Simulation summary

At the DFT-PBEsol level, a (10-10) slab of RhHfAs (space group P-62m) (film thickness 5.7 Å) shows a γ_surf of 2.11 J/m^2.

At the DFT-PBEsol level, a (11-20) slab of Y3PS2 (space group P-3m1) (film thickness 7.8 Å) shows a γ_surf of 1.36 J/m^2.

At the MS1 level, a (0 0 1) slab of AuPtNb (space group Cmcm) (film thickness 6.9 Å) (remark: doubtful: it includes the strain energy of another functional's geometry) shows a γ_surf of 2.12 J/m^2.

According to DFT-r2SCAN, the (110) surface of KCaClBr2 (space group Cmcm) (12.1 Å film) has a γ_surf of 0.34 J/m^2.

According to DFT (LDA), a (1 1 0) slab of CuMo (space group P4/mmm) (film thickness 3.6 Å) has a γ_surf of 2.40 J/m^2.

According to MACE-MPA-0 (machine-learned potential), a (1 1 0) slab of Pt5Co3 (space group P4/mmm) (film thickness 9.5 Å) has a γ_surf of 2.13 J/m^2.

At the DFT-HSE06 level, a (1 0 1) slab of CuPt4 (space group I4/m) (film thickness 9.8 Å) (remark: doubtful: it includes the strain energy of another functional's geometry) shows a γ_surf of 2.19 J/m^2.

At the vdW-DF2 level, a (0 1 0) slab of Ru2Cr (space group Pnma) (film thickness 4.0 Å) (remark: doubtful: it includes the strain energy of another functional's geometry) shows a γ_surf of 1.89 J/m^2.

At the DFT-r2SCAN level, a (0 1 0) slab of Sn2Ir2Ba (space group Fddd) (film thickness 11.5 Å) shows a γ_surf of 1.03 J/m^2.

According to r2SCAN+SOC, the (001) surface of Zr6Zn5In (space group Immm) (19.6 Å film) (remark: doubtful: it includes the strain energy of another functional's geometry) has a γ_surf of 1.78 J/m^2.

At the HISS level, a (11-20) slab of AlZnPS (space group R3m) (film thickness 9.6 Å) (remark: doubtful: it includes the strain energy of another functional's geometry) shows a γ_surf of 0.81 J/m^2.

According to EAM (force field), a (1 1 0) slab of AuPt5 (space group P4/mmm) (film thickness 7.9 Å) has a γ_surf of 1.39 J/m^2.

According to DFT-PBEsol, a (1 0 0) slab of InAgAu (space group I4mm) (film thickness 10.7 Å) has a γ_surf of 0.91 J/m^2.

At the DFT-PBEsol level, a (1 1 0) slab of orthorhombic VBaS3 (film thickness 5.7 Å) shows a γ_surf of 0.35 J/m^2.

At the DFT-HSE06 level, a (0 1 0) slab of InAuPt2La3Mg2 (space group Amm2) (film thickness 13.2 Å) (remark: doubtful: it includes the strain energy of another functional's geometry) shows a γ_surf of 1.14 J/m^2.

According to BEEF-vdW, the (010) surface of In3Ga2As3Sb2 (space group Imm2) (8.7 Å film) (remark: doubtful: it includes the strain energy of another functional's geometry) has a γ_surf of 0.43 J/m^2.

According to DFT-r2SCAN, the (110) surface of TiTe4 (space group P4/mcc) (13.7 Å film) has a γ_surf of 0.14 J/m^2.

According to mBEEF, a (0 1 0) slab of SnZnO3 (space group Pnc2) (film thickness 15.6 Å) (remark: doubtful: it includes the strain energy of another functional's geometry) has a γ_surf of 1.18 J/m^2.

At the r2SCAN+rVV10 level, a (0 0 1) slab of PtHfGe (space group Pnma) (film thickness 19.1 Å) shows a γ_surf of 2.45 J/m^2.

At the DFT-r2SCAN level, a (0 1 0) slab of Zn5Ni2La (space group Immm) (film thickness 3.6 Å) shows a γ_surf of 1.26 J/m^2.

At the CHGNet 0.3.0 (machine-learned potential) level, a (1 0 0) slab of FeNi (space group P4/nmm) (film thickness 7.3 Å) shows a γ_surf of 1.72 J/m^2.

According to PET-MAD-S 1.6 (machine-learned potential), a (1 0 0) slab of RbCsH2Cl4 (space group I422) (film thickness 14.3 Å) has a γ_surf of 0.12 J/m^2.

According to DFT-PBEsol, a (0 1 0) slab of Sc6Sb5Se (space group C2/m) (film thickness 18.3 Å) has a γ_surf of 1.16 J/m^2.

At the mBEEF level, a (1 0 0) slab of GaNi2La2 (space group P4/mbm) (film thickness 10.8 Å) (remark: doubtful: it includes the strain energy of another functional's geometry) shows a γ_surf of 1.03 J/m^2.

According to PBEsol+D3(BJ), the (100) surface of AgInS2 (space group Pmn21) (10.3 Å film) (remark: doubtful: it includes the strain energy of another functional's geometry) has a γ_surf of 0.57 J/m^2.

At the DFT-r2SCAN level, the (001) surface of MgAu6Zn5 (space group Immm) (19.7 Å film) shows a γ_surf of 0.95 J/m^2.

According to DFT (LDA), a (0 1 0) slab of Zn2BeS3 (space group Imm2) (film thickness 16.5 Å) (remark: doubtful: it includes the strain energy of another functional's geometry) has a γ_surf of 0.68 J/m^2.

According to MACE-MPA-0 (machine-learned potential), a (11-20) slab of Cu2ScCaGe2 (space group P-3m1) (film thickness 8.4 Å) has a γ_surf of 1.11 J/m^2.

According to DFT-HSE06, the (100) surface of RhIr2Te6 (space group C2/m) (10.0 Å film) (remark: doubtful: it includes the strain energy of another functional's geometry) has a γ_surf of 0.64 J/m^2.

According to DFT-PBEsol, a (0 0 1) slab of IrFe2 (space group C2/m) (film thickness 11.7 Å) has a γ_surf of 2.97 J/m^2.

According to DFT-r2SCAN, the (010) surface of Sc3Mn2PdGe3 (space group Amm2) (11.3 Å film) (remark: not the ground state; doubtful) has a γ_surf of 1.74 J/m^2.

At the vdW-DF2 level, a (1 1 0) slab of Ga2Co3V (space group P4/mmm) (film thickness 11.4 Å) (remark: doubtful: it includes the strain energy of another functional's geometry) shows a γ_surf of 1.04 J/m^2.